Relaxed structures from a DFT study of Si on N's site next to Si on N's site in Si3N4 (P63/m)

They can include metastable forms and reference structures, such as a clean host or a free molecule. Learned potentials proposed many of the starting structures, and made any amorphous part.

A periodic cell (N94Si74, charge -2), relaxed in DD-r2SCAN (24.8% exact exchange):
168
Lattice="0 -13.1054 0 11.3496 -6.5527 0 -3.7832 6.5527 11.5686" pbc="T T T"
N 3.817 -2.078 0.644
Si 11.096 -17.107 0.708
N 8.57 -15.28 0.725
Si 5.401 -14.612 0.716
Si 9.991 -14.286 0.722
Si 2.41 -14.212 0.716
N 5.308 -12.909 0.736
N 1.326 -11.24 0.695
N 8.948 -11.151 0.723
Si 7.377 -10.437 0.737
N -0.067 -8.856 0.715
N 4.778 -8.778 0.729
N 7.542 -8.727 0.737
Si 1.578 -8.391 0.747
Si 9.127 -8.063 0.712
Si 6.141 -7.707 0.736
Si 2.483 -6.449 0.735
N 8.907 -6.357 0.697
N 5.119 -4.518 0.718
Si 3.536 -3.771 0.683
N 0.983 -2.086 0.71
N 10.302 -17.592 2.156
Si 7.765 -15.782 2.168
N 6.199 -15.079 2.176
N 2.388 -13.29 2.169
N 9.997 -13.32 2.163
Si 5.252 -12.013 2.185
Si 9.795 -11.589 2.169
Si 2.217 -11.548 2.167
N 3.866 -11.053 2.177
N 6.592 -10.937 2.181
Si 4.011 -9.361 2.171
N 2.304 -9.145 2.166
N 9.954 -8.47 2.164
N 6.103 -6.747 2.175
Si 8.873 -5.437 2.152
Si 1.477 -5.136 2.172
Si 5.912 -5.015 2.172
N 7.524 -4.38 2.162
N -0.032 -4.279 2.171
N 2.72 -3.894 2.17
Si 0.199 -2.584 2.168
N 8.57 -15.276 3.609
Si 5.399 -14.614 3.636
Si 9.993 -14.284 3.604
N 5.306 -12.91 3.634
N 1.328 -11.239 3.637
N 8.946 -11.151 3.616
Si -0.252 -10.552 3.604
Si 7.375 -10.439 3.625
N -0.064 -8.854 3.6
N 4.779 -8.781 3.615
N 7.54 -8.729 3.619
Si 1.581 -8.39 3.585
Si 9.125 -8.064 3.614
Si 6.14 -7.707 3.613
Si 2.483 -6.447 3.61
N 8.905 -6.358 3.605
N 5.12 -4.519 3.626
N 0.981 -2.085 3.628
Si 2.409 -1.109 3.622
Si 3.535 -3.774 3.658
N 3.816 -2.08 3.698
N -1.381 -6.768 5.04
Si 8.896 -5.417 5.041
N -1.382 -1.971 5.05
Si 5.194 -11.971 5.06
Si 2.195 -11.607 5.079
N 3.802 -10.981 5.054
N 6.565 -10.929 5.066
Si 3.986 -9.279 5.079
N 2.354 -8.78 5.142
N 6.122 -6.752 5.056
Si -1.557 -5.045 5.057
Si 5.936 -5.025 5.058
N 0.013 -4.37 5.099
N 7.536 -4.372 5.053
Si 0.218 -2.658 5.065
Si 7.778 -2.669 5.062
N 6.213 -1.966 5.087
N 2.389 -0.203 5.092
N -1.046 2.121 5.058
Si 1.451 -5.383 5.164
N 2.703 -4.126 5.153
N 8.586 -15.271 6.499
N 5.223 -12.892 6.509
N 1.343 -11.181 6.519
N 8.935 -11.15 6.496
Si -0.217 -10.449 6.48
Si 7.362 -10.441 6.508
N -0.005 -8.743 6.481
N 4.796 -8.736 6.506
N 7.555 -8.732 6.503
Si 1.585 -8.073 6.511
Si 9.142 -8.068 6.494
Si -1.364 -7.704 6.493
Si 6.176 -7.701 6.5
N 8.94 -6.357 6.468
N 5.127 -4.58 6.52
N 0.994 -2.131 6.525
Si 5.385 -1.496 6.524
Si 2.404 -1.136 6.531
N 1.414 -6.351 6.629
Si 3.571 -3.816 6.561
N 3.805 -2.125 6.596
Si 5.151 -11.953 7.946
N 3.771 -10.927 7.947
N 6.544 -10.938 7.946
N -1.406 -6.751 7.928
N 6.141 -6.758 7.949
Si -1.584 -5.041 7.943
N 7.56 -4.364 7.927
Si 7.782 -2.658 7.949
N -1.386 -1.976 7.931
Si -2.412 1.153 7.897
N -1.031 2.195 7.917
Si 3.987 -9.22 7.953
N 2.425 -8.519 7.964
Si 1.386 -5.387 8.019
Si 5.976 -5.038 7.953
N -0.002 -4.362 7.987
N 2.766 -4.346 7.998
Si 0.195 -2.653 7.958
N 6.207 -1.959 7.964
N 2.369 -0.199 7.983
Si 2.179 1.512 7.964
N 0.027 -8.677 9.317
N -2.38 0.195 9.288
Si -0.216 2.738 9.348
Si 7.349 -10.457 9.393
N 4.801 -8.731 9.399
N 7.55 -8.749 9.388
Si 1.607 -8.042 9.397
Si -1.371 -7.687 9.379
Si 6.192 -7.707 9.396
N 1.452 -6.333 9.448
N -2.438 -4.629 9.379
N 5.155 -4.597 9.41
Si 3.584 -3.88 9.43
N 1.002 -2.164 9.409
N 3.779 -2.174 9.436
Si -2.209 -1.526 9.39
Si 5.364 -1.515 9.402
Si 2.395 -1.146 9.422
N 5.158 0.197 9.38
N 1.339 1.973 9.397
N -2.778 4.417 9.383
N 6.522 -10.99 10.816
N 3.752 -10.928 10.834
Si 3.993 -9.225 10.842
N 2.432 -8.52 10.836
N -1.394 -6.753 10.816
Si -1.587 -5.051 10.824
Si 6.011 -5.046 10.849
N 7.58 -4.371 10.813
Si 0.199 -2.72 10.833
Si 7.79 -2.66 10.841
N -1.438 -2.23 10.759
N 6.191 -1.965 10.845
Si 5.111 1.133 10.823
Si -2.33 1.168 10.75
N -1.081 2.426 10.759
N 6.181 -6.772 10.851
Si 1.413 -5.412 10.885
N 0.019 -4.423 10.87
N 2.783 -4.369 10.869
N 2.342 -0.197 10.866
Si 2.15 1.527 10.855

A periodic cell (N94Si74, charge +2), relaxed in r2SCAN:
168
Lattice="0 -13.173 0 11.4081 -6.5865 0 -3.8027 6.5865 11.6245" pbc="T T T"
Si 7.605 -8.782 0.238
N -0.001 -8.782 0.632
N 8.613 -15.304 0.716
Si 5.384 -14.716 0.727
Si 10.046 -14.345 0.691
N 5.078 -13.018 0.717
N 9.052 -11.418 0.731
N 1.34 -11.234 0.716
Si 7.416 -10.919 0.716
Si -0.206 -10.473 0.691
N 4.598 -8.718 0.731
Si 1.567 -8.115 0.691
Si 9.549 -7.877 0.716
Si 5.848 -7.55 0.716
N 1.452 -6.395 0.715
N 9.163 -6.211 0.731
N 5.2 -4.476 0.717
Si 3.576 -3.892 0.727
N 1.128 -2.265 0.717
N 3.802 -2.196 0.739
Si 2.446 -1.152 0.727
N 10.402 -17.451 2.17
Si 7.819 -15.786 2.179
N 6.233 -15.105 2.188
N 10.107 -13.457 2.17
N 2.359 -13.395 2.188
Si 5.068 -12.106 2.18
Si 9.916 -11.763 2.174
Si 2.156 -11.681 2.179
N 6.604 -11.301 2.178
N 3.752 -11.003 2.177
Si 3.867 -9.294 2.174
N 2.305 -8.612 2.17
N 10.286 -8.389 2.178
N 5.924 -6.656 2.178
Si 1.431 -5.465 2.179
Si 9.03 -5.29 2.174
Si 5.994 -4.923 2.18
N 0.047 -4.422 2.177
N 2.814 -4.433 2.188
N 7.608 -4.335 2.177
Si 0.343 -2.73 2.18
N 8.608 -15.302 3.641
Si 5.383 -14.716 3.65
Si 10.044 -14.344 3.649
N 5.08 -13.019 3.646
N 9.054 -11.406 3.614
N 1.342 -11.24 3.641
Si 7.415 -10.918 3.638
Si -0.206 -10.475 3.649
N 4.608 -8.725 3.614
Si 1.568 -8.114 3.649
Si 9.549 -7.878 3.638
Si 5.85 -7.55 3.638
N 1.456 -6.391 3.641
N 9.152 -6.215 3.614
N 5.198 -4.477 3.646
Si 3.577 -3.892 3.65
N 1.128 -2.263 3.646
Si 2.446 -1.152 3.65
N -0.001 -8.782 3.682
N 3.802 -2.196 3.665
Si 7.605 -8.782 4.12
Si 5.087 -12.11 5.109
Si 2.175 -11.679 5.094
N 6.597 -11.292 5.111
N 3.77 -11.004 5.093
Si 3.934 -9.295 5.093
N 2.375 -8.586 5.114
N -1.359 -6.823 5.114
N 5.935 -6.655 5.111
Si 1.42 -5.45 5.094
Si 8.995 -5.347 5.093
Si -1.524 -5.118 5.093
Si 5.981 -4.937 5.109
N 0.038 -4.405 5.093
N 2.808 -4.415 5.116
N 7.598 -4.35 5.093
Si 0.338 -2.712 5.109
Si 7.811 -2.631 5.094
N 6.221 -1.947 5.116
N -1.126 -1.813 5.111
N 2.377 -0.225 5.116
N -1.018 2.235 5.114
N 7.605 -8.782 6.079
N 8.611 -15.33 6.548
N 1.364 -11.223 6.548
N 9.014 -11.181 6.513
Si 7.394 -10.609 6.47
N 4.822 -8.803 6.513
Si 6.128 -7.686 6.47
N 1.431 -6.38 6.548
N 8.978 -6.362 6.513
Si -2.116 -1.464 6.47
N 5.115 -13.009 6.584
Si -0.203 -10.488 6.561
N -0.001 -8.782 6.598
Si 1.578 -8.105 6.561
Si -1.377 -7.754 6.561
N 5.189 -4.512 6.584
Si 3.58 -3.9 6.583
N 1.103 -2.238 6.584
Si 5.389 -1.535 6.583
Si 2.437 -1.151 6.583
N 3.802 -2.196 6.658
N 6.588 -11.001 7.939
N 6.192 -6.792 7.939
N -1.373 -1.967 7.938
Si 5.162 -12.017 7.986
N 3.8 -10.973 7.99
Si 4.008 -9.263 7.986
N 2.44 -8.55 7.992
N -1.421 -6.785 7.992
Si 1.367 -5.443 7.998
Si -1.589 -5.07 7.986
Si 6.025 -5.049 7.986
N -0.004 -4.395 7.99
N 2.787 -4.413 8.041
N 7.609 -4.392 7.99
Si 0.219 -2.694 7.986
Si 7.832 -2.681 7.998
N 6.229 -1.966 8.041
N 2.39 -0.208 8.041
Si -2.421 1.16 7.986
Si 2.207 1.537 7.998
N -1.02 2.162 7.992
N 7.605 -8.782 9.251
Si 7.404 -10.489 9.386
N 4.823 -8.752 9.424
Si 1.585 -8.127 9.436
Si 6.227 -7.755 9.386
Si -1.361 -7.737 9.436
N 1.314 -6.423 9.41
N -2.438 -4.62 9.424
Si -2.225 -1.517 9.386
N -2.387 0.198 9.424
N 1.385 2.073 9.41
Si -0.226 2.69 9.436
N -2.701 4.35 9.41
N -0.001 -8.782 9.461
N 5.211 -4.612 9.463
Si 3.594 -4.026 9.508
N 1.005 -2.208 9.463
Si 5.491 -1.461 9.508
Si 2.321 -1.1 9.508
N 5.19 0.233 9.463
N 3.802 -2.196 9.898
N 6.591 -10.924 10.84
N 6.257 -6.833 10.84
N -1.442 -2.003 10.84
Si 5.198 -11.927 10.88
N 3.8 -10.934 10.887
Si 4.015 -9.216 10.888
N 2.433 -8.526 10.894
N -1.439 -6.802 10.894
Si 1.281 -5.522 10.877
Si -1.632 -5.087 10.888
Si 6.084 -5.126 10.88
N 2.791 -4.699 10.869
N -0.037 -4.415 10.887
N 7.643 -4.411 10.887
Si 0.123 -2.707 10.88
N 6.475 -1.819 10.869
N 2.139 -0.069 10.869
Si -2.385 1.13 10.888
Si 2.182 1.651 10.877
N -0.996 2.155 10.894
Si -3.465 3.871 10.877

A periodic cell (N94Si74, charge -2), relaxed in r2SCAN:
168
Lattice="0 -13.173 0 11.4081 -6.5865 0 -3.8027 6.5865 11.6245" pbc="T T T"
N 3.837 -2.091 0.647
Si 11.154 -17.195 0.712
N 8.614 -15.357 0.728
Si 5.428 -14.688 0.719
Si 10.043 -14.359 0.725
Si 2.424 -14.286 0.72
N 5.334 -12.976 0.74
N 1.332 -11.3 0.698
N 8.993 -11.209 0.726
Si 7.414 -10.491 0.74
N -0.067 -8.901 0.718
N 4.802 -8.821 0.732
N 7.581 -8.772 0.741
Si 9.174 -8.104 0.716
Si 6.173 -7.747 0.74
Si 2.5 -6.48 0.744
N 8.954 -6.39 0.7
N 5.145 -4.543 0.722
Si 3.553 -3.793 0.686
N 0.988 -2.095 0.714
Si 1.584 -8.426 0.751
N 10.356 -17.683 2.167
Si 7.805 -15.862 2.178
N 6.232 -15.156 2.187
N 2.401 -13.359 2.18
N 10.05 -13.388 2.173
Si 5.278 -12.075 2.195
Si 2.228 -11.609 2.177
Si 9.844 -11.649 2.18
N 3.886 -11.109 2.187
N 6.625 -10.994 2.191
Si 4.031 -9.408 2.182
N 2.315 -9.189 2.177
N 10.006 -8.513 2.174
N 6.135 -6.781 2.186
Si 8.92 -5.464 2.163
Si 1.481 -5.166 2.182
Si 5.944 -5.041 2.182
N 7.563 -4.402 2.172
N -0.034 -4.3 2.182
N 2.73 -3.914 2.18
Si 0.199 -2.597 2.179
N 8.614 -15.354 3.626
Si 10.045 -14.358 3.621
N 8.991 -11.21 3.634
Si -0.252 -10.606 3.621
Si 7.412 -10.493 3.642
N -0.064 -8.899 3.618
N 4.803 -8.824 3.633
N 7.579 -8.774 3.637
Si 1.588 -8.425 3.603
Si 9.172 -8.105 3.632
Si 6.172 -7.747 3.631
Si 2.5 -6.477 3.622
N 8.952 -6.391 3.623
N 5.146 -4.544 3.643
N 0.986 -2.095 3.646
Si 2.423 -1.115 3.64
Si 5.426 -14.69 3.654
N 5.333 -12.977 3.652
N 1.334 -11.299 3.654
Si 3.552 -3.797 3.675
N 3.836 -2.094 3.715
Si 5.22 -12.033 5.085
Si 2.206 -11.667 5.103
N 3.821 -11.037 5.079
N 6.598 -10.986 5.09
Si 4.006 -9.326 5.103
N -1.387 -6.803 5.064
N 6.153 -6.786 5.08
Si 8.942 -5.445 5.066
Si -1.565 -5.07 5.081
Si 5.967 -5.051 5.082
N 0.013 -4.392 5.123
N 7.575 -4.394 5.078
Si 0.219 -2.672 5.09
Si 7.818 -2.682 5.087
N -1.389 -1.98 5.074
N 6.245 -1.976 5.111
N 2.402 -0.204 5.117
N -1.05 2.132 5.083
N 2.366 -8.825 5.167
Si 1.46 -5.413 5.183
N 2.716 -4.146 5.178
N 8.63 -15.349 6.531
N 5.251 -12.959 6.541
N 8.98 -11.208 6.528
Si -0.218 -10.503 6.512
Si 7.399 -10.495 6.539
N -0.004 -8.788 6.513
N 4.82 -8.78 6.537
N 7.594 -8.777 6.534
Si 1.593 -8.114 6.542
Si 9.189 -8.109 6.525
Si -1.371 -7.744 6.524
Si 6.207 -7.741 6.532
N 8.987 -6.39 6.5
N 1.35 -11.239 6.55
N 5.153 -4.604 6.552
Si 3.589 -3.836 6.593
N 0.999 -2.14 6.557
N 3.825 -2.136 6.628
Si 5.413 -1.504 6.556
Si 2.417 -1.142 6.562
N 1.422 -6.384 6.658
Si -2.424 1.158 7.937
Si 5.177 -12.015 7.984
N 3.791 -10.983 7.986
N 6.578 -10.995 7.984
Si 4.008 -9.267 7.992
N 2.438 -8.562 8.003
N -1.413 -6.786 7.966
N 6.173 -6.793 7.988
Si -1.592 -5.067 7.981
Si 6.006 -5.064 7.992
N -0.002 -4.385 8.025
N 2.78 -4.369 8.036
N 7.599 -4.387 7.967
Si 0.196 -2.667 7.996
Si 7.823 -2.671 7.988
N -1.393 -1.986 7.969
N 6.239 -1.969 8.003
N 2.381 -0.2 8.022
Si 2.19 1.519 8.003
N -1.037 2.205 7.956
Si 1.393 -5.416 8.056
N -2.391 0.195 9.336
Si 7.387 -10.511 9.439
N 4.826 -8.775 9.444
N 7.59 -8.794 9.433
N 0.027 -8.722 9.362
Si 1.616 -8.083 9.443
Si -1.378 -7.726 9.424
Si 6.224 -7.747 9.441
N -2.452 -4.654 9.424
Si -2.22 -1.534 9.436
Si 5.392 -1.523 9.448
N 5.185 0.197 9.426
N 1.345 1.982 9.442
Si -0.217 2.751 9.394
N -2.792 4.441 9.429
N 1.46 -6.366 9.494
N 5.181 -4.621 9.455
Si 3.602 -3.901 9.475
N 1.007 -2.174 9.454
N 3.799 -2.185 9.482
Si 2.407 -1.152 9.467
N -1.445 -2.241 10.811
Si -2.342 1.172 10.809
N -1.087 2.44 10.811
N 3.772 -10.984 10.886
N 6.556 -11.047 10.868
Si 4.013 -9.272 10.894
N 2.444 -8.563 10.888
N -1.4 -6.788 10.868
N 6.213 -6.806 10.903
Si 1.42 -5.44 10.937
Si -1.596 -5.078 10.876
Si 6.042 -5.072 10.901
N 0.018 -4.445 10.923
N 2.796 -4.392 10.922
N 7.619 -4.393 10.866
Si 0.199 -2.734 10.885
Si 7.83 -2.673 10.893
N 6.224 -1.975 10.898
N 2.354 -0.198 10.918
Si 5.138 1.138 10.875
Si 2.162 1.535 10.908
